DFT results

When TlCu2Se2 in I4/mmm is calculated with r2SCAN (remark: metallic, and in good metals electrons carry most of the heat), the ratio of bulk to shear moduli (K/G) is 2.43, the speed of sound (longitudinal) is 2.94 km/s, the vt is 1.52 km/s, the average acoustic velocity is 1.70 km/s, the characteristic Debye temperature Θ is 182 K and the theoretical minimum κL is 0.43 W m-1 K-1. We ran r2SCAN on CuZnW2O8 in P1 and found that its volume is 11.0 A^3/atom. We ran r2SCAN+rVV10 shifted to the HSE06 gap on RbLaTe4 in P4/nbm and found that its long-wavelength limit of the optical refractive index n∞ is 2.88, its electronic contribution to the dielectric constant is 8.27, its refractive index at 589 nm is 4.02, its static electronic birefringence is 0.755, its refractive-index anisotropy at 589 nm is 1.774 and its direct absorption onset at α = 1 μm⁻¹ is 1.91 eV. When γ-Ca2GeO4 is calculated with r2SCAN + spin-orbit coupling, the energy separation of the spin-split valence bands is 0.00 meV, the k-linear spin-splitting coefficient of the valence band is 0.00 eV Å, the conduction-band spin splitting Δc is 0.00 meV and the spin-splitting coefficient α for conduction electrons is 0.00 eV Å. When Li2La3AmSb2O12 in P1 is calculated with r2SCAN, the number of electrons in occupied 2p states per O atom is 4.9 and the occupied O 2p band centre relative to the VBM is -3.32 eV. When Cs2PbCrCl6 in I4/m is calculated with r2SCAN+U+rVV10, the net spin moment is 0.00 μB per atom. We ran HSE06 on NiSnO3 in R-3 and found that its calculated Eg^dir is 3.44 eV and its calculated band gap in the presence of spin-orbit coupling is 3.42 eV. When Ag3AuIn in Pnma is calculated with r2SCAN, the D(EF) with spin-orbit interaction is 0.32 per eV per atom. We ran r2SCAN on Li2MgSiS4 in Pmn21 and found that its me* (DOS) is 0.83 mₑ, its conduction band effective density of states Nc at 300 K is 1.9e+19 cm⁻³, its energy separation between the two lowest conduction bands is 0.26 eV, its hole effective mass is 1.8 mₑ, its density of states effective mass of holes is 3.7 mₑ and its effective valence band density of states (300 K) is 1.8e+20 cm⁻³. When La2NiCuCd4 in Amm2 is calculated with r2SCAN, the first-neighbor distance r(La–Ni) is 2.64 Å, the first-neighbor distance r(Cu–Cd) is 2.73 Å, the first-neighbor distance r(Ni–Cd) is 2.77 Å and the first-neighbor distance r(La–Cu) is 2.86 Å. We ran r2SCAN on BaMg2CoH8 in P-3m1 and found that its Ba 5d partial density of states at the Fermi level per eV per Ba atom is 0.38, its Co 3d partial density of states at the Fermi level per eV per Co atom is 0.70 and its H 1s partial density of states at the Fermi level per eV per H atom is 0.057. When RbCoCrF6 in C2/m is calculated with r2SCAN+U, the net spin moment is 0.00 μB per atom.